Calculated properties

| formula | method | remark | result | observed |
|---|---|---|---|---|
| Al0.875Ga0.125P0.6875Sb0.3125/AlAs on Al0.875Ga0.125P0.6875Sb0.3125(110) | HSE06+SOC | - | ΔE_c (AlAs relative to Al0.875Ga0.125P0.6875Sb0.3125) 0.102 eV; ΔE_v (Al0.875Ga0.125P0.6875Sb0.3125 relative to AlAs) 0.402 eV; calculated bandgap of Al0.875Ga0.125P0.6875Sb0.3125 1.48 eV; calculated bandgap of AlAs 1.99 eV | - |
| Al0.6875Ga0.3125As0.375P0.625–Al0.5625Ga0.4375As heterointerface on GaAs(001) | HSE06+SOC | - | ΔE_c (Al0.5625Ga0.4375As relative to Al0.6875Ga0.3125As0.375P0.625) 0.365 eV; ΔE_v (Al0.6875Ga0.3125As0.375P0.625 relative to Al0.5625Ga0.4375As) -0.270 eV; calculated bandgap of Al0.6875Ga0.3125As0.375P0.625 1.86 eV; calculated bandgap of Al0.5625Ga0.4375As 1.96 eV | - |
| Al0.75Ga0.25As–In0.125Al0.125Ga0.75As0.375P0.625 heterointerface on GaAs(001) | HSE06+SOC | - | ΔE_c (In0.125Al0.125Ga0.75As0.375P0.625 relative to Al0.75Ga0.25As) 0.0340 eV; ΔE_v (Al0.75Ga0.25As relative to In0.125Al0.125Ga0.75As0.375P0.625) -0.138 eV; calculated bandgap of Al0.75Ga0.25As 1.96 eV; calculated bandgap of In0.125Al0.125Ga0.75As0.375P0.625 1.86 eV | - |
| β-Al1.5Ga0.5O3–β-Al0.25Ga1.75O3 heterointerface on β-Al0.5Ga1.5O3(010) | a dielectric-dependent hybrid+SOC | - | ΔE_c (β-Al0.25Ga1.75O3 relative to β-Al1.5Ga0.5O3) -1.24 eV; calculated bandgap of β-Al1.5Ga0.5O3 6.78 eV; calculated bandgap of β-Al0.25Ga1.75O3 5.38 eV | - |
| GaAs0.6875P0.3125–Hg0.1875Zn0.1875Mg0.625S heterointerface on GaAs(110) | HSE06+SOC | this method failed a lab check: barrier for electrons | ΔE_c (Hg0.1875Zn0.1875Mg0.625S relative to GaAs0.6875P0.3125) -0.244 eV | - |
| In0.5625Al0.4375As0.9375Sb0.0625–Hg0.125Zn0.875S0.375Te0.625 heterointerface on InAs0.3125P0.6875(110) | HSE06+SOC | this method failed a lab check: barrier for electrons | ΔE_c (Hg0.125Zn0.875S0.375Te0.625 relative to In0.5625Al0.4375As0.9375Sb0.0625) 0.200 eV | - |
| AlP–In0.3125Ga0.6875P heterointerface on Al0.125Ga0.875P(001) | HSE06+SOC | - | ΔE_c (In0.3125Ga0.6875P relative to AlP) 0.495 eV; ΔE_v (AlP relative to In0.3125Ga0.6875P) -0.721 eV; calculated bandgap of AlP 2.21 eV; calculated bandgap of In0.3125Ga0.6875P 1.98 eV | - |
| Cd0.0625Mg0.9375Se–AlAs0.125P0.25Sb0.625 heterointerface on Cd0.0625Mg0.9375Se(110) | HSE06+SOC | this method failed a lab check: barrier for electrons | ΔE_c (AlAs0.125P0.25Sb0.625 relative to Cd0.0625Mg0.9375Se) 0.128 eV | - |
| In0.8125Al0.1875As/InAs0.4375P0.5625 on In0.4375Ga0.5625As(001) | HSE06+SOC | - | ΔE_c (InAs0.4375P0.5625 relative to In0.8125Al0.1875As) -0.00735 eV; ΔE_v (In0.8125Al0.1875As relative to InAs0.4375P0.5625) 0.148 eV; calculated bandgap of In0.8125Al0.1875As 0.761 eV; calculated bandgap of InAs0.4375P0.5625 0.901 eV | - |
| Ge–Zn0.25Cd0.625Mg0.125S heterointerface on Ge(110) | HSE06+SOC | this method failed a lab check: barrier for electrons | ΔE_c (Zn0.25Cd0.625Mg0.125S relative to Ge) -0.283 eV | - |
| GaSb–AlSb heterointerface on InAs(001) | HSE06+SOC | - | ΔE_c (AlSb relative to GaSb) 0.361 eV; ΔE_v (GaSb relative to AlSb) 0.449 eV; calculated bandgap of GaSb 0.610 eV; calculated bandgap of AlSb 1.42 eV | the interface of GaSb with AlSb: conduction band offset = 0.5 eV (in size, superlattice, photoemission), valence band offset = 0.4 eV (GaSb's edge is the higher, superlattice) |
| SrHfO3/BaTi0.75Ge0.25O3 on LaScO3(001) | a dielectric-dependent hybrid+SOC | this method failed a lab check: barrier for electrons | ΔE_c (BaTi0.75Ge0.25O3 relative to SrHfO3) -2.42 eV | - |
| Zn0.0625Cd0.9375Te–InSb heterointerface on InSb(110) | HSE06+SOC | this method failed a lab check: barrier for electrons | ΔE_c (InSb relative to Zn0.0625Cd0.9375Te) -0.479 eV | - |
| Al0.25Ga0.75As0.75Sb0.25–In0.125Al0.125Ga0.75As heterointerface on GaAs(001) | HSE06+SOC | - | ΔE_c (In0.125Al0.125Ga0.75As relative to Al0.25Ga0.75As0.75Sb0.25) -0.282 eV; ΔE_v (Al0.25Ga0.75As0.75Sb0.25 relative to In0.125Al0.125Ga0.75As) 0.296 eV; calculated bandgap of Al0.25Ga0.75As0.75Sb0.25 1.27 eV; calculated bandgap of In0.125Al0.125Ga0.75As 1.28 eV | - |
| β-AlGaO3/β-Al0.75In0.25GaO3 on β-Ga2O3(010) | a dielectric-dependent hybrid+SOC | - | ΔE_c (β-Al0.75In0.25GaO3 relative to β-AlGaO3) -0.549 eV; calculated bandgap of β-AlGaO3 6.12 eV; calculated bandgap of β-Al0.75In0.25GaO3 5.54 eV | - |
| InAs–InP0.5625Sb0.4375 heterointerface on GaSb(001) | HSE06+SOC | - | ΔE_c (InP0.5625Sb0.4375 relative to InAs) 0.472 eV; ΔE_v (InAs relative to InP0.5625Sb0.4375) -0.222 eV; calculated bandgap of InAs 0.263 eV; calculated bandgap of InP0.5625Sb0.4375 0.513 eV | - |